{"compound": "Ga3AlP4", "space_group": "P-43m, cubic", "system": "B interstitial, ordered alloy, elemental reference states for all atomic chemical potentials", "method": "r2SCAN with HSE06 band edges", "remark": "a lower state may be missing; not checked against measurements", "defect formation energy with EF halfway between the VBM and CBM [eV]": 3.99, "ground-state defect charge for EF − EV = Eg/2 [e]": 1}